Calculated properties

When Be (P6/mmm) is calculated with r2SCAN meta-GGA, the formation energy is 0.2 eV/atom.
We ran r2SCAN meta-GGA on intermetallic TiCuSn (P63mc) and found that its formation energy is -0.2 eV/atom.
When FeInN2 (Pna21) is calculated with r2SCAN meta-GGA, the formation energy is -0.1 eV/atom.
When ScHfAsTe2 (R3m) is calculated with r2SCAN+rVV10, the formation energy is -1.2 eV/atom.